DFT results

K₂BaNpTe₄ (P2/m) | r2SCAN+rVV10 | ΔE to next VB (same spin): 0.13 eV
ZnNb6S8 (P-3) | DFT-r2SCAN | ⟨ε2^inter⟩ (800–2500 nm): 11